First-principles data

AuIn₄ [Ccce, No. 68], -2% equibiaxial strain in (010)
functional: PET-MAD-S 1.6 (machine-learned potential)
elastic strain energy: 4.090 meV/atom
avg. in-plane stress (+ = tension): -1.412 GPa

Ge₂HfLi₂Sr [P-62m, No. 189], -1.2% strain applied along the [11-20] axis
functional: PBE
elastic strain energy: 0.836 meV/atom
σ (uniaxial, tension positive): -1.002 GPa

CdTe₂Zn [R3m, No. 160], -1.5% equibiaxial strain in (0001)
functional: r²SCAN
remark: doubtful: it includes the strain energy of another functional's geometry
elastic strain energy: 15.05 meV/atom

Rb3CuO2 [R-3c], +2.25% shear strain between [0001] and [11-20]
functional: PBE
elastic strain energy: 0.359 meV/atom